Simulation summary

r2SCAN gives AlCuTeSe in #9 (at 600 K) a cutoff frequency for 50% of the phonon heat transport of 32 cm-1 and a cutoff frequency for 90% of the phonon heat transport of 72 cm-1.
r2SCAN+rVV10 gives InS in R3m (at 600 K) a cutoff frequency for 50% of the phonon heat transport of 49 cm-1 and a cutoff frequency for 90% of the phonon heat transport of 90 cm-1.